First-principles data

DFT-r2SCAN predicts that Ca2MgGe2 (P4/mbm, No. 127) has a volumetric mass density of 3.45 g/cm^3, a signed distance to the hull of all other phases (positive above) of 89 meV per atom, an energy of cohesion of 3.34 eV atom⁻¹ and a Fermi-level density of states of 0.42 per eV per atom. r2SCAN+D4 gives Sc2SeS2 (C2/m, No. 12) a volumetric mass density of 3.52 g/cm^3 and a signed distance to the hull of all other phases (positive above) of 4 meV per atom. DFT-r2SCAN gives NdNi2P2 (I4/mmm) a volumetric mass density of 7.27 g/cm^3, a signed distance to the hull of all other phases (positive above) of -8 meV per atom and a Fermi-level density of states of 0.34 per eV per atom. DFT-r2SCAN predicts that MgPt2Sb (Fm-3m, No. 225) has a volumetric mass density of 12.81 g/cm^3, a signed distance to the hull of all other phases (positive above) of 201 meV per atom, an energy of cohesion of 4.40 eV atom⁻¹ and a Fermi-level density of states of 0.30 per eV per atom. DFT-r2SCAN predicts that InAlSb2O8 (C2/c, No. 15) has a volumetric mass density of 6.49 g/cm^3, a signed distance to the hull of all other phases (positive above) of 23 meV per atom and an energy of cohesion of 4.81 eV atom⁻¹. r2SCAN+rVV10 gives LiNdSe2 (I41/amd, No. 141) a volumetric mass density of 5.12 g/cm^3 and a signed distance to the hull of all other phases (positive above) of 21 meV per atom. DFT-PBE predicts that LiPtGa2 (Fm-3m, No. 225) has a volumetric mass density of 9.63 g/cm^3, a signed distance to the hull of all other phases (positive above) of -52 meV per atom, an energy of cohesion of 3.71 eV atom⁻¹ and a Fermi-level density of states of 0.23 per eV per atom. r2SCAN+rVV10 gives HfZrReCu (F-43m) a volumetric mass density of 12.51 g/cm^3, an energy of cohesion of 6.46 eV atom⁻¹ and a Fermi-level density of states of 0.658 per eV per atom. DFT-r2SCAN gives La8Ni4Zn2Sn2H (I-42m, No. 121) (no spin) a volumetric mass density of 6.73 g/cm^3, an energy of cohesion of 4.09 eV atom⁻¹ and a Fermi-level density of states of 0.841 per eV per atom. DFT-r2SCAN predicts that LaTaC2 (P4/nmm, No. 129) has a volumetric mass density of 8.63 g/cm^3, an energy of cohesion of 7.24 eV atom⁻¹ and a Fermi-level density of states of 0.062 per eV per atom. DFT-r2SCAN predicts that ZnAlF5 (C2/c, No. 15) has a volumetric mass density of 3.90 g/cm^3 and an energy of cohesion of 4.63 eV atom⁻¹. DFT-PBE predicts that Na2SiTeO6 (P-1, No. 2) has a volumetric mass density of 4.13 g/cm^3, a signed distance to the hull of all other phases (positive above) of 60 meV per atom and an energy of cohesion of 4.54 eV atom⁻¹. r2SCAN+rVV10 gives SrScSb (I4/mmm, No. 139) a volumetric mass density of 4.69 g/cm^3, a signed distance to the hull of all other phases (positive above) of 26 meV per atom, an energy of cohesion of 3.98 eV atom⁻¹ and a Fermi-level density of states of 0.65 per eV per atom. DFT-r2SCAN gives Ba3Ca2Si2N6 (C2/c, No. 15) a volumetric mass density of 4.69 g/cm^3, a signed distance to the hull of all other phases (positive above) of -36 meV per atom and an energy of cohesion of 4.95 eV atom⁻¹. DFT-r2SCAN predicts that NaMg4V3O12 (I-42d) has a volumetric mass density of 3.41 g/cm^3, a signed distance to the hull of all other phases (positive above) of -24 meV per atom and an energy of cohesion of 5.60 eV atom⁻¹. DFT-r2SCAN gives Mg2Mo3O8 (R3m, No. 160) a volumetric mass density of 5.23 g/cm^3 and an energy of cohesion of 5.65 eV atom⁻¹. r2SCAN+rVV10 predicts that LiTl3Cl6 (Fm-3m) has a volumetric mass density of 5.38 g/cm^3, a signed distance to the hull of all other phases (positive above) of 18 meV per atom and an energy of cohesion of 2.95 eV atom⁻¹. DFT-PBE gives cubic Laves phase ThOs2 a volumetric mass density of 17.66 g/cm^3, a signed distance to the hull of all other phases (positive above) of 6 meV per atom, an energy of cohesion of 7.94 eV atom⁻¹ and a Fermi-level density of states of 0.85 per eV per atom. r2SCAN+rVV10 predicts that SrBNCl2 (R3m, No. 160) (no spin) has a volumetric mass density of 2.79 g/cm^3 and an energy of cohesion of 5.41 eV atom⁻¹. r2SCAN+rVV10 gives Tl3PaSe4 (I-43m, No. 217) a volumetric mass density of 7.87 g/cm^3, a signed distance to the hull of all other phases (positive above) of 201 meV per atom and an energy of cohesion of 3.83 eV atom⁻¹. DFT-r2SCAN gives fluoroperovskite TlCaF3 a volumetric mass density of 5.71 g/cm^3, a signed distance to the hull of all other phases (positive above) of 43 meV per atom and an energy of cohesion of 4.62 eV atom⁻¹. DFT-PBE gives AgAuCd2 (Fm-3m, No. 225) a volumetric mass density of 11.35 g/cm^3, a signed distance to the hull of all other phases (positive above) of -1 meV per atom, an energy of cohesion of 1.91 eV atom⁻¹ and a Fermi-level density of states of 0.26 per eV per atom. r2SCAN+rVV10 predicts that Cs3Er2Cl9 (R-3c, No. 167) has a volumetric mass density of 4.06 g/cm^3 and a signed distance to the hull of all other phases (positive above) of -9 meV per atom. DFT-r2SCAN predicts that Cs2BaH4 (I-42d, No. 122) has a volumetric mass density of 4.06 g/cm^3, a signed distance to the hull of all other phases (positive above) of 47 meV per atom and an energy of cohesion of 2.20 eV atom⁻¹.